DFT results

Task: estimate the HSE06 result for nitrogen incorporated on the oxygen sublattice in o-HfO2 [Pca21, No. 29] (4-coordinate O site, mean O–Hf bond length 2.18 Å, spin-only moments 1 μB (charge 0) and 0 μB (charge -1), charge 0 in a higher-lying local minimum) (remark: such values missed their lab check).
Answer: PL FWHM (0 K, electron capture, initial charge 0) 0.53 eV

Task: estimate the HISS result for nitrogen in an interstitial position in sapphire (Al2O3) (total spin moment of 1 μB in the 0 charge state and 0 μB in the -1 charge state, with a metastable structure in the -1 charge state) (remark: such values missed their lab check).
Answer: PL FWHM (0 K, electron capture, initial charge 0) 0.85 eV and 0 K emission peak width (FWHM) for capture of a VBM hole by the -1 charge state 0.83 eV